First-principles data

| Formula | Case | Theory | Remark | Result |
|---|---|---|---|---|
| α-cristobalite SiO2(101) with 4.9 single silanols per nm² | band of the Mo-N stretch of NH bonded to Mo and N (one mode per cell) at the reacting site after the step O-MoCl4* + N2H4 → O-MoCl3(NHNH2)* + HCl (earlier: MoCl5 binds at O-H and loses Cl as HCl), 1.6 nm² cell | PBEsol | not checked against measurements; the product may have lower forms | infrared intensity I⊥ (per cell, field perpendicular to the surface plane) 9.0 km/mol |
| amorphous Si3N4 with 4.3 NH2 and 4.3 NH per nm² | band of the rock of CH3 bonded to N (the 3rd highest in wavenumber of 4 such; 3 modes per cell) at the reacting site after the step N-H* + Hf(NMe2)4 → N-Hf(NMe2)3* + HNMe2, 1.2 nm² cell | PBEsol | not checked against measurements; one small patch, and a learned potential made the glass; the product may have lower forms; rough, from few k-points | total in-plane IR intensity per cell (both components added) 21 km/mol |
| a-InGaZnO4 terminated by OH at an areal density of 6.9 nm⁻² | band of the skeletal bend at Al bonded to four O (mixed with the Ga-O stretch of O bonded to Al, Ga and Zn; the higher in wavenumber of 2 such; one mode per cell) at the reacting site after the step O-AlMe(OiPr)* + H2O → O-Al(OH)(OiPr)* + CH4 (earlier: AlMe2(OiPr) monomer binds at O-H and loses Me as CH4), cell area 1.2 nm² | rev-vdW-DF2 | not checked against measurements; one small patch, and a learned potential made the glass; the product may have lower forms; less sure, as it couples to atoms that were held | infrared intensity I⊥ (per cell, field perpendicular to the surface plane) 32 km/mol |
| clean Ru(0001) surface | band of the rock of CH3 bonded to O (2 modes per cell) at the reacting site before the step OMe* → O* + CH3* (earlier: OMe is adsorbed alone), cell area 1.0 nm² | PBEsol | not checked against measurements | infrared intensity I⊥ (per cell, field perpendicular to the surface plane) 0.0 km/mol |
| Si(111) slab with H atoms on the remaining surface sites | band of the Si-H stretch of SiH bonded to three Si (one mode per cell) beside the reacting site before the step SiH2Cl2(g) → SiH2Cl* + Cl* (at two neighbouring top atoms (bare Si and bare Si)), cell area 1.2 nm² | r²SCAN+rVV10 | not checked against measurements | infrared intensity I⊥ (per cell, field perpendicular to the surface plane) 14 km/mol |
| hydroxylated (001) surface of monoclinic HfO2 with 7.6 bridging OH groups per nm² | band of the bend of OH bonded to two Hf (the 2nd highest in wavenumber of 3 such; 4 modes per cell), cell area 1.1 nm² | rev-vdW-DF2 | not checked against measurements | infrared intensity I⊥ (per cell, field perpendicular to the surface plane) 110 km/mol |
| hydroxylated monoclinic ZrO2(001), with 7.5 bridging OH per nm² | band of the bend of OH bonded to two Zr (the 2nd highest in wavenumber of 3 such; 4 modes per cell) at the reacting site before the step O-H* + HfCl4 → O-HfCl3* + HCl, 1.1 nm² cell | rev-vdW-DF2 | not checked against measurements | infrared intensity I⊥ (per cell, field perpendicular to the surface plane) 50 km/mol |
| hydroxylated α-Al2O3(0001) slab bearing 15.3 bridging OH per square nanometer of surface | band of the Mo-F stretch of F bonded to Mo (the lower in wavenumber of 2 such; one mode per cell) at the reacting site after the step O-H* + MoF6 → O-MoF5* + HF, cell area 1.4 nm² | PBEsol | not checked against measurements; the product may have lower forms; less sure, as it couples to atoms that were held | infrared intensity I⊥ (per cell, field perpendicular to the surface plane) 9.4 km/mol |
| bare (10-10) facet of AlN | band of the antisymmetric N-C stretch of CH3 bonded to N (one mode per cell) at the reacting site after the step SiMe3(NMe2) → SiMe3* + NMe2*, cell area 0.9 nm² | PBEsol | not checked against measurements; the product may have lower forms | infrared intensity I⊥ (per cell, field perpendicular to the surface plane) 0.1 km/mol |
| p(2×2)-O on Ir(111) at a quarter monolayer in fcc hollows | band of the Pt-C stretch of CH3 bonded to Pt (2 modes per cell) at the reacting site after the step Pt(MeCp)Me3 → C9H15Pt* + H* (Pt(MeCp)Me3 dissociates at a C-H bond of the ring's methyl), cell area 1.0 nm² | rev-vdW-DF2 | not checked against measurements; the product may have lower forms | infrared intensity I⊥ (per cell, field perpendicular to the surface plane) 12 km/mol |
| zinc-blende ZnS(110) with 1 ML of H2S (one per surface Zn), one-third dissociated into SH and H | band of the S-H stretch of hydrogen-bonded SH2 bonded to Zn (the higher in wavenumber of 2 such; one mode per cell) at the reacting site after the step S-H* + MoO2Cl2 → S-MoO2Cl* + HCl, cell area 1.2 nm² | rev-vdW-DF2 | not checked against measurements; the product may have lower forms | infrared intensity I⊥ (per cell, field perpendicular to the surface plane) 14 km/mol |
| pristine Ge(001)(2×1) | band of the Ge-H stretch of GeH bonded to B and two Ge (one mode per cell) at the reacting site after the step BH3(g) → BH2* + H* (at the two atoms of one dimer (bare Ge and bare Ge)), cell area 2.6 nm² | r²SCAN+rVV10 | not checked against measurements; other bonds also changed, which the equation doesn't show; the product may have lower forms | infrared intensity I⊥ (per cell, field perpendicular to the surface plane) 14 km/mol |
| clean Mo(110) surface | band of the rock of CH3 bonded to Ga and Mo (the lower in wavenumber of 2 such; one mode per cell) at the reacting site after the step GaMe3 → GaMe2* + Me*, cell area 1.1 nm² | PBEsol | not checked against measurements; the product may have lower forms | infrared intensity I⊥ (per cell, field perpendicular to the surface plane) 1.3 km/mol |